DFT results

* tetragonal silver tantalate, (100) surface, 8.3 Å film: GGA-PBEsol electron affinity χ 4.2 eV